When Na4FeSbO6 (C2) is calculated with r²SCAN+U, the convex hull distance ΔE$_{hull}$ is 0.0 meV/atom, the volumetric mass density is 4.43 g cm⁻³ and the energy of formation including the spin-orbit interaction is -1.881 eV atom⁻¹. When monoclinic CsAgCo$_2$Cl$_6$ (C2/c) is calculated with r²SCAN+U+rVV10, the n(Cl 3p) per atom summed over filled states is 5.6 and the occupied Cl 3p band centre relative to the VBM is -2.75 eV. We ran r²SCAN shifted to the HSE06 gap on tetragonal CaAg$_2$P$_4$O$_{12}$ (P4/nbm) and found that its refractive index n (λ → ∞) is 1.67, its ε$_{inf}$ is 2.79, its RI at 589 nm is 1.69, its static electronic birefringence is 0.026, its double refraction for 589 nm light is 0.027 and its Abbe number (ν$_d$) is 68. We ran r2SCAN on tetragonal Ca$_2$ZnGa$_4$Al$_3$ (P$\bar{4}$m2) and found that its volumetric mass density is 4.25 g cm⁻³. We ran r2SCAN on monoclinic KErP$_2$S$_7$ (P2$_1$/c) and found that its elastic stiffness constant C$_{46}$ is 1.9 GPa. We ran r²SCAN+rVV10 on Na2CaSnTe4 (P2/m) and found that its atomic volume is 31 Å^3/atom. We ran r2SCAN on Mg2IrAl3 (R-3m) and found that its Drude plasma frequency is 4.64 eV, its root-mean-square Fermi velocity is 6.73 ×10⁵ m/s, its electrical resistivity times electron MFP is 16.8 ×10⁻¹⁶ Ω m², its smallest intraband plasma frequency is 4.51 eV, its plasma frequency along the direction where it is highest is 4.90 eV and its ρλ product along the best axis is 15.4 ×10⁻¹⁶ Ω m². We ran r2SCAN on Y2RuIr3Ga4 (P-4m2) and found that its lightness in the CIE L*a*b* color space is 80, its a* is 1, its CIE 1976 b* coordinate is 0.00 and its metric chroma C*$_{ab}$ is 1.